First-principles data

gaseous SnH2(NCMe) (name: (acetonitrile)dihydridotin) was studied in ωB97X-D3(BJ), where its Hirshfeld charge on the Sn atom equals 0.08 e, its Hirshfeld charge on each lone H on the central Sn equals -0.15 e and its Hirshfeld charge on the acetonitrile ligand equals 0.21 e.
gaseous Sn(NEtMe)3⁺ (singlet, cation of: tris(ethylmethylamido)tin) was studied in ωB97X-D3(BJ) (remark: the ion is at best metastable), where its Hirshfeld charge on the Sn atom equals 0.77 e, its least positive Hirshfeld charge on one ethylmethylamido ligand equals 0.05 e and its most positive Hirshfeld charge on one ethylmethylamido ligand equals 0.09 e.